NbRh in P4/mmm by GGA-PBEsol => elastic modulus C13 183.2 GPa, elastic modulus C33 405.8 GPa, elastic modulus C44 118.3 GPa, Poisson's ratio νH in the Hill approximation 0.336, longitudinal wave velocity of the polycrystalline aggregate 5.864 km/s, polycrystalline transverse sound velocity 2.915 km/s
PdZn in P4/mmm, at the lattice parameters of NiZn by GGA-PBE => elastic modulus C13 299.0 GPa, elastic modulus C33 367.7 GPa, elastic modulus C44 160.3 GPa, Poisson's ratio νH in the Hill approximation 0.356, longitudinal wave velocity of the polycrystalline aggregate 6.311 km/s, polycrystalline transverse sound velocity 2.981 km/s
TiCuAl₂ in P4/mmm by GGA-PBEsol => elastic modulus C13 101.1 GPa, elastic modulus C33 173.1 GPa, elastic modulus C44 112.2 GPa, orientationally averaged unscreened plasma frequency 4.686 eV, ħω_p,ab 4.990 eV, bare c-axis plasma frequency ωp,c 4.011 eV
ScGa₂AlN₄ in P4̄2m by GGA-PBEsol => elastic modulus C13 145.6 GPa, elastic modulus C33 230.1 GPa, elastic modulus C44 105.1 GPa, Poisson's ratio νH in the Hill approximation 0.315, longitudinal wave velocity of the polycrystalline aggregate 7.665 km/s, polycrystalline transverse sound velocity 3.981 km/s
IrCuAl2 in P4/mmm by GGA-PBEsol => elastic modulus C13 152.8 GPa, elastic modulus C33 218.8 GPa, elastic modulus C44 118.5 GPa, orientationally averaged unscreened plasma frequency 5.653 eV, ħω_p,ab 5.117 eV, bare c-axis plasma frequency ωp,c 6.597 eV
TiHfCN in P4/mmm by GGA-PBEsol => elastic modulus C13 106.9 GPa, elastic modulus C33 555.0 GPa, elastic modulus C44 173.4 GPa, orientationally averaged unscreened plasma frequency 5.965 eV, ħω_p,ab 5.891 eV, bare c-axis plasma frequency ωp,c 6.112 eV
ordered Sn₀.₅Si₀.₅O₂ in I4₁/amd by GGA-PBEsol => elastic modulus C13 144.9 GPa, elastic modulus C33 440.9 GPa, elastic modulus C44 85.29 GPa, Poisson's ratio νH in the Hill approximation 0.309, longitudinal wave velocity of the polycrystalline aggregate 7.744 km/s, polycrystalline transverse sound velocity 4.069 km/s
hexagonal TaB₂ by LDA => elastic modulus C13 218.2 GPa, elastic modulus C33 510.1 GPa, elastic modulus C44 244.6 GPa, Poisson's ratio νH in the Hill approximation 0.222, longitudinal wave velocity of the polycrystalline aggregate 7.079 km/s, polycrystalline transverse sound velocity 4.230 km/s
Rh₃Ag in P4/mmm by r²SCAN => elastic modulus C13 156.1 GPa, elastic modulus C33 267.9 GPa, elastic modulus C44 105.2 GPa, orientationally averaged unscreened plasma frequency 6.378 eV, ħω_p,ab 6.698 eV, bare c-axis plasma frequency ωp,c 5.684 eV
NbAs in P6̄m2 by GGA-PBEsol => elastic modulus C13 144.2 GPa, elastic modulus C33 356.5 GPa, elastic modulus C44 183.3 GPa, Poisson's ratio νH in the Hill approximation 0.245, longitudinal wave velocity of the polycrystalline aggregate 6.249 km/s, polycrystalline transverse sound velocity 3.630 km/s
TaMoN in P3m1 by r²SCAN => elastic modulus C13 261.3 GPa, elastic modulus C33 432.1 GPa, elastic modulus C44 82.15 GPa, orientationally averaged unscreened plasma frequency 6.754 eV, ħω_p,ab 6.447 eV, bare c-axis plasma frequency ωp,c 7.328 eV
HfNbC₂ in P4/mmm by GGA-PBEsol => elastic modulus C13 119.0 GPa, elastic modulus C33 632.3 GPa, elastic modulus C44 181.1 GPa, Poisson's ratio νH in the Hill approximation 0.210, longitudinal wave velocity of the polycrystalline aggregate 7.294 km/s, polycrystalline transverse sound velocity 4.420 km/s
alpha-MoB₂, under an applied pressure of 15 GPa by GGA-PBEsol => elastic modulus C13 303.2 GPa, elastic modulus C33 471.8 GPa, elastic modulus C44 199.9 GPa, Poisson's ratio νH in the Hill approximation 0.284, longitudinal wave velocity of the polycrystalline aggregate 8.993 km/s, polycrystalline transverse sound velocity 4.942 km/s
AgAl in P-6m2 by GGA-PBEsol => elastic modulus C13 77.33 GPa, elastic modulus C33 197.6 GPa, elastic modulus C44 34.07 GPa, Poisson's ratio νH in the Hill approximation 0.347, longitudinal wave velocity of the polycrystalline aggregate 4.726 km/s, polycrystalline transverse sound velocity 2.288 km/s
IrRhAg₂ in P3m1 by GGA-PBEsol => elastic modulus C13 116.7 GPa, elastic modulus C33 296.1 GPa, elastic modulus C44 44.16 GPa, orientationally averaged unscreened plasma frequency 5.710 eV, ħω_p,ab 6.149 eV, bare c-axis plasma frequency ωp,c 4.711 eV
RhIrAl₂ in P4/mmm by GGA-PBE => elastic modulus C13 168.5 GPa, elastic modulus C33 299.8 GPa, elastic modulus C44 117.9 GPa, Poisson's ratio νH in the Hill approximation 0.304, longitudinal wave velocity of the polycrystalline aggregate 5.654 km/s, polycrystalline transverse sound velocity 2.998 km/s